| formula | space group | case | functional | electron work function [eV] |
|---|---|---|---|---|
| ScZrGe | P4/nmm | (001)-oriented surface, 15.0 Å thick film | GAM | 3.16 |